amorphous Ga-Zn oxide (Ga:Zn = 2:1), Ga atom (with a share of the trapped electrons; neighbours O at 1.86, 1.88 and 2.03 Å; nearest metal Ga at 2.55 Å; 1.73 Å from the defect) at an O vacancy holding one H (charge -1; as H on metal; the missing O was bonded to 3 Ga; nearest metals Ga at 1.6 Å, Ga at 1.7 Å, Ga at 2.2 Å, Zn at 3.3 Å and Ga at 3.5 Å) by r2SCAN (remark: such values missed their lab check; a learned potential made the glass; metals trap two of the electrons) => quadrupole interaction constant C_Q of the ⁷¹Ga nucleus 23.3 MHz, EFG asymmetry parameter η 0.49
a-InGaO (In:Ga = 1:2), Ga atom (bonded to 4 O; 3.18 Å from the defect) at an O vacancy holding one H (charge -1; as H on metal; the missing O was bonded to 1 In and 2 Ga; nearest metals Ga at 1.6 Å, In at 1.7 Å, Ga at 2.1 Å, Ga at 3.2 Å and Ga at 3.8 Å) by LAK on r2SCAN geometries (remark: such values missed their lab check; a learned potential made the glass; metals trap two of the electrons, and in HSE06 such forms are almost never as stable as charge +1) => quadrupole interaction constant C_Q of the ⁷¹Ga nucleus -12.1 MHz
a-InGaO (In:Ga = 2:1), Ga atom (bonded to 5 O at 1.84 to 2.03 Å), pristine, quenched model 3 by LAK on r2SCAN geometries (remark: such values missed their lab check; a learned potential made the glass) => quadrupole interaction constant C_Q of the ⁷¹Ga nucleus -16.7 MHz
non-crystalline In–Ga–Zn oxide with [In]:[Ga]:[Zn] = 1:1:4, Ga atom (bonded to 4 O; 3.66 Å from the defect) at interstitial H (charge -1; as a hydroxyl; nearest metals Zn at 2.4 Å, Ga at 2.6 Å, Zn at 2.6 Å, Ga at 2.7 Å and Zn at 2.8 Å) by r2SCAN (remark: such values missed their lab check; a learned potential made the glass; the structure isn't a minimum in HSE06; it may ionize in a larger cell; metals trap two of the electrons, and in HSE06 such forms are almost never as stable as charge +1; includes a lasting rearrangement of the glass) => quadrupole interaction constant C_Q of the ⁷¹Ga nucleus 9.9 MHz, EFG asymmetry parameter η 0.42
non-crystalline In–Ga–Zn oxide with [In]:[Ga]:[Zn] = 1:4:1, Ga atom (bonded to 4 O; 3.64 Å from the defect) at an O vacancy (charge 0; the missing O was bonded to 1 In, 1 Ga and 2 Zn; nearest metals Zn at 1.7 Å, In at 1.7 Å, Zn at 1.8 Å, Ga at 2.4 Å and Ga at 3.6 Å) by LAK on r2SCAN geometries (remark: such values missed their lab check; a learned potential made the glass) => quadrupole interaction constant C_Q of the ⁷¹Ga nucleus 11.4 MHz
a-GaZnO (Ga:Zn = 5:1), Ga atom (bonded to 4 O at 1.83 to 1.89 Å), pristine, quenched model 8 by LAK on r2SCAN geometries (remark: such values missed their lab check; a learned potential made the glass) => quadrupole interaction constant C_Q of the ⁷¹Ga nucleus -7.9 MHz
non-crystalline In–Ga–Zn oxide with [In]:[Ga]:[Zn] = 1:2:1, Ga atom (bonded to 4 O at 1.80 to 1.89 Å) (the lower in coupling of 2 such), pristine, quenched model 5 by LAK on r2SCAN geometries (remark: such values missed their lab check; a learned potential made the glass) => quadrupole interaction constant C_Q of the ⁷¹Ga nucleus 17.5 MHz
amorphous In-Ga-Zn oxide (In:Ga:Zn = 3:2:1), Ga atom (bonded to 4 O at 1.79 to 1.90 Å), defect-free, quenched sample 7 by r2SCAN with semicore states (remark: such values missed their lab check; a learned potential made the glass) => quadrupole interaction constant C_Q of the ⁷¹Ga nucleus -28.7 MHz
non-crystalline In–Ga–Zn oxide with [In]:[Ga]:[Zn] = 2:3:1, Ga atom (bonded to 4 O at 1.83 to 1.86 Å), pristine, quenched model 8 by LAK on r2SCAN geometries (remark: such values missed their lab check; a learned potential made the glass) => quadrupole interaction constant C_Q of the ⁷¹Ga nucleus 10.2 MHz
non-crystalline In–Ga–Zn oxide with [In]:[Ga]:[Zn] = 1:1:2, Ga atom (bonded to 4 O; 3.89 Å from the defect) (the higher in coupling of 2 such) at an O vacancy holding one H (charge +1; as H on metal; the missing O was bonded to 1 In and 2 Zn; nearest metals Zn at 1.9 Å, Zn at 1.9 Å, In at 2.8 Å, Ga at 3.2 Å and Ga at 3.4 Å) by LAK on r2SCAN geometries (remark: such values missed their lab check; a learned potential made the glass) => quadrupole interaction constant C_Q of the ⁷¹Ga nucleus 28.4 MHz
a-InGaO (In:Ga = 1:1), Ga atom (bonded to 6 O; 3.87 Å from the defect) at interstitial H (charge -1; as H on metal; nearest metals Ga at 1.5 Å, In at 2.3 Å, Ga at 3.2 Å, In at 3.3 Å and Ga at 3.3 Å) by LAK on r2SCAN geometries (remark: such values missed their lab check; a learned potential made the glass; usually not the lowest form at this charge) => quadrupole interaction constant C_Q of the ⁷¹Ga nucleus 6.1 MHz
non-crystalline In–Ga–Zn oxide with [In]:[Ga]:[Zn] = 2:1:3, Ga atom (bonded to 4 O; 3.03 Å from the defect) at interstitial H (charge +1; as a hydroxyl; nearest metals Ga at 2.4 Å, Zn at 2.6 Å, Zn at 2.7 Å, In at 2.7 Å and Ga at 3.0 Å) by LAK on r2SCAN geometries (remark: such values missed their lab check; a learned potential made the glass) => quadrupole interaction constant C_Q of the ⁷¹Ga nucleus 17.0 MHz